First-principles data

AgC4N3 (#46), Pt substitutional on Ag, on 1 of 6 sublattice sites; rev-vdW-DF2 (remark: doubtful: it includes the strain energy of another functional's geometry); substitutional energy: 1.25 eV